DFT results

At the r²SCAN+D4 level, an O_i^× center in hexagonal AsFr3 (P6_3/mmc) (24-atom cell, μi = μi(pure element)) shows a formation energy of -1.8 eV.